Calculated properties

Formula  Space group  Functional  Incompressibility [GPa]
MoPI  P63mc  PBE+D3(BJ)  72
HfTiZr2O8  C222  MACE-MPA-0+D3(BJ) (machine-learned potential)  166
Ga2InScO6  R3  MACE-MPA-0 (machine-learned potential)  159
Al4In2AsP5  P3m1  PET-OMat-S (machine-learned potential)  71
Zr4CN3  Pm-3m  PET-OMAD-S (machine-learned potential)  232
SnSi2CGe2  P3m1  PET-OMat-S (machine-learned potential)  81
ZrZn4P2As2  P4/mmm  PET-MAD-S 1.6 (machine-learned potential)  81
Ge3Sn3N8  R-3m  PET-OMAD-S (machine-learned potential)  201
Si2GeC  P-4m2  DFT (LDA)  130
YSi2TaO8  I-4  SevenNet-0 (machine-learned potential)  190
InScGeSiO7  P1  DFT-PBEsol  144
SnSi5Ge6  Cm  PET-OMat-S (machine-learned potential)  66